{"compound": "(331) Li2ZnGa surface", "space_group": "#216", "method": "r2SCAN meta-GGA", "surface energy γ [J/m^2]": 0.91}
{"compound": "Hf3TiB2C3", "space_group": "P3m1", "method": "phonons alone in r²SCAN, at 300 K", "electron MFP at room temperature from r²SCAN [nm]": 12.9}
{"compound": "CaGa2Si2As2", "space_group": "#166", "method": "HSE06 hybrid DFT", "calculated electronic band gap [eV]": 0.74}
{"compound": "Li3Nb5O14", "space_group": "R3", "method": "HSE06 hybrid DFT", "volume per atom [Å^3/atom]": 11.3}